wurtzite-structure Al0.67Sc0.33N containing 2.08 at.% magnesium and 2.08 at.% titanium relative to total cations, zero pressure, one Al30Sc16TiMgN48 SQS by LDA (remark: the same calculation in r2SCAN+rVV10 missed its lab check) → basal-plane high-frequency permittivity ε∞,11, 3 ∥ c 5.45, out-of-plane optical dielectric constant (parallel to c) 5.80
wurtzite-type Al0.67Sc0.33N with lanthanum substituted on 8.33% of the cation sites, (0001) layer biaxially strained by +1%, one Al28Sc16La4N48 quasirandom cell, no configurational averaging by r2SCAN+rVV10 (remark: this method missed its lab check) → basal-plane high-frequency permittivity ε∞,11, 3 ∥ c 5.47, out-of-plane optical dielectric constant (parallel to c) 5.61
wurtzite AlN with In on 8.33% of the cation sites, with the dopants confined to every second basal plane, stress-free, Al44In4N48 cell by HSE06 (remark: the same calculation in r2SCAN+rVV10 missed its lab check) → basal-plane high-frequency permittivity ε∞,11, 3 ∥ c 4.30, out-of-plane optical dielectric constant (parallel to c) 4.48
wurtzite-structure GaN containing 4.17 at.% strontium and 4.17 at.% tin relative to total cations, zero pressure, one Ga44Sr2Sn2N48 SQS by PBEsol (remark: the same calculation in r2SCAN+rVV10 missed its lab check) → basal-plane high-frequency permittivity ε∞,11, 3 ∥ c 6.14, out-of-plane optical dielectric constant (parallel to c) 6.31
wurtzite-structure AlN containing 12.5 at.% indium and 12.5 at.% yttrium relative to total cations, zero pressure, one Al36In6Y6N48 SQS by LDA (remark: the same calculation in r2SCAN+rVV10 missed its lab check) → basal-plane high-frequency permittivity ε∞,11, 3 ∥ c 5.24, out-of-plane optical dielectric constant (parallel to c) 5.44
wurtzite Al0.67Sc0.33N with Y on 8.33% of the cation sites, (0001) film at -1% biaxial strain, one quasi-random Al28Sc16Y4N48 cell by LDA (remark: the same calculation in r2SCAN+rVV10 missed its lab check) → basal-plane high-frequency permittivity ε∞,11, 3 ∥ c 5.65, out-of-plane optical dielectric constant (parallel to c) 5.86
wurtzite AlN with In on 33.3% of the cation sites, (0001) film at -3% biaxial strain, one quasi-random Al32In16N48 cell by PBEsol (remark: the same calculation in r2SCAN+rVV10 missed its lab check) → basal-plane high-frequency permittivity ε∞,11, 3 ∥ c 5.37, out-of-plane optical dielectric constant (parallel to c) 5.76
wurtzite-type Al0.75Sc0.25N with gadolinium substituted on 16.7% of the cation sites, zero pressure, one Al28Sc12Gd8N48 SQS by r2SCAN (remark: the same calculation in r2SCAN+rVV10 missed its lab check) → basal-plane high-frequency permittivity ε∞,11, 3 ∥ c 5.34, out-of-plane optical dielectric constant (parallel to c) 5.51
wurtzite GaN with Gd on 8.33% of the cation sites, (0001) film at +2% biaxial strain, one quasi-random Ga44Gd4N48 cell by r2SCAN+rVV10 (remark: this method missed its lab check) → basal-plane high-frequency permittivity ε∞,11, 3 ∥ c 5.82, out-of-plane optical dielectric constant (parallel to c) 5.83
wurtzite-structure AlN containing 4.17 at.% beryllium and 4.17 at.% zirconium relative to total cations, zero pressure, one Al44Be2Zr2N48 SQS by HSE06 (remark: the same calculation in r2SCAN+rVV10 missed its lab check) → basal-plane high-frequency permittivity ε∞,11, 3 ∥ c 4.29, out-of-plane optical dielectric constant (parallel to c) 4.49
wurtzite-structure GaN containing 4.17 at.% magnesium and 4.17 at.% silicon relative to total cations, zero pressure, one Ga44Mg2Si2N48 SQS by r2SCAN+rVV10 (remark: this method missed its lab check) → basal-plane high-frequency permittivity ε∞,11, 3 ∥ c 5.28, out-of-plane optical dielectric constant (parallel to c) 5.44
wurtzite AlN with La on 16.7% of the cation sites, (0001) film at +1% biaxial strain, one quasi-random Al40La8N48 cell by PBEsol (remark: the same calculation in r2SCAN+rVV10 missed its lab check) → basal-plane high-frequency permittivity ε∞,11, 3 ∥ c 5.65, out-of-plane optical dielectric constant (parallel to c) 5.76
wz-ZnO:Mg (25 at.% of cations) with Mg in unbroken [0001] columns, Zn36Mg12O48 supercell, zero stress by r2SCAN+rVV10 (remark: this method missed its lab check) → basal-plane high-frequency permittivity ε∞,11, 3 ∥ c 3.81, out-of-plane optical dielectric constant (parallel to c) 3.88
wurtzite-type Al0.75Sc0.25N with yttrium substituted on 16.7% of the cation sites, (0001) layer biaxially strained by -3%, one Al28Sc12Y8N48 quasirandom cell, no configurational averaging by r2SCAN (remark: the same calculation in r2SCAN+rVV10 missed its lab check) → basal-plane high-frequency permittivity ε∞,11, 3 ∥ c 5.22, out-of-plane optical dielectric constant (parallel to c) 5.36
wurtzite GaN with Mg on 12.5% of the cation sites and Si on 12.5% of the cation sites, stress-free, one quasi-random Ga36Mg6Si6N48 cell by r2SCAN+rVV10 (remark: this method missed its lab check) → basal-plane high-frequency permittivity ε∞,11, 3 ∥ c 5.12, out-of-plane optical dielectric constant (parallel to c) 5.30
wurtzite-structure AlN containing 16.7 at.% zinc and 16.7 at.% hafnium relative to total cations, zero pressure, one Al32Zn8Hf8N48 SQS by r2SCAN+rVV10 (remark: this method missed its lab check) → basal-plane high-frequency permittivity ε∞,11, 3 ∥ c 5.06, out-of-plane optical dielectric constant (parallel to c) 5.28